Calculated properties

Formula  Space group  System  Functional  Remark  Defect formation energy [eV]
MgZn2O3  Cmc21  neutral O vacancy (site 3 of 3), 24-atom cell, from the pure elements  r²SCAN+D4  doubtful: it includes the strain energy of another functional's geometry  5.49
Ga₅P₂AsSb₂  Cm  neutral As on the Sb site (site 1 of 2), relative to the pure elements, supercell of 30 atoms  PBE  doubtful: it includes the strain energy of another functional's geometry  -0.75
rock-salt AlAs  -  neutral As on the Al site, aluminum-rich, 54 atoms/cell  PET-OMAD-S (machine-learned potential)  -  1.33
MoWS₂Se₂  P6̄m2  neutral Se interstitial, relative to the pure elements, supercell of 24 atoms  PBE+D3(BJ)  -  3.72